First-principles data

Compound; Space group; Case; Theory; Result
monoclinic Pt-Ni compound Pt5Ni7; Cm; -; EAM (force field); "Voigt–Reuss–Hill shear modulus 57.99 GPa; Young's modulus E in the Hill approximation 158.8 GPa; polycrystalline Poisson's ratio ν (Hill average) 0.369; speed of sound (longitudinal, polycrystalline) 4.226 km s⁻¹; isotropic aggregate VS 1.925 km s⁻¹; Debye temperature from elastic constants 280.2 K"
cubic BaZrF6 (barium zirconium fluoride); Fm-3m; ε_biax = -2.25% in the (110) plane, all other strains zero; HSE06; "theoretical lowest direct band-gap energy E_dir 9.269 eV; optical transition energy (median) 14.92 eV; strain energy Es 9.556 meV/atom; mean in-plane stress σ∥ (positive = tensile) -2.521 GPa"